PBE run on BaCl2, (110) film, about 10 Å thick, with Sr for the outermost Ba finished: electron affinity χ = 1.8 eV
r2SCAN+rVV10 run on monoclinic ZrO2 (space group P21/c), (010) surface, 5.2 Å film finished: electron affinity χ = 1.4 eV; vs observed: ZrO2 (phase not stated): electron affinity 2.5 eV
PW91 run on HfO2 (hafnia) (space group P42/nmc, tetragonal), (100) surface, 10.8 Å thick film finished: electron affinity χ = 2.0 eV; vs observed: HfO2 (phase not stated): electron affinity 2.7 eV
PBEsol run on BaSr4O5 (space group Immm), (010) surface, 7.8 Å film finished: electron affinity χ = 1.2 eV
LDA run on In2AlAs2Sb (space group Imm2, orthorhombic), (100) surface, 8.7 Å thick film finished: electron affinity χ = 4.1 eV
SCAN run on HgCdSeTe (space group R3m, rhombohedral), (11-20) surface, 9.1 Å thick film finished: electron affinity χ = 4.4 eV
PBE+D4 run on Na2LiF3 (space group P-3m1, trigonal), (10-10) surface, 5.5 Å thick film finished: electron affinity χ = 1.8 eV
PW91 run on H4FeMnO4 (space group P2/m), sheet, 2 layers (remark: not the ground state) finished: electron affinity χ = 1.1 eV
r2SCAN+rVV10 run on SnSiO4, slab cut parallel to the (100) plane, ~9 Å thick, indexed on the ordered crystal's axes, outermost O replaced by Se finished: electron affinity χ = 4.8 eV
HSE06@PBE run on SiO2 (silicon dioxide), slab cut parallel to the (0001) plane, around 9 angstroms thick, outermost oxygen swapped out for selenium finished: electron affinity χ = 3.6 eV
PBE run on GaAlO3 (space group R3c, rhombohedral), (11-20) surface, 9.9 Å thick film finished: electron affinity χ = 4.9 eV
LDA run on Al2PAs (space group R3m, rhombohedral), (11-20) surface, 9.9 Å thick film finished: electron affinity χ = 4.8 eV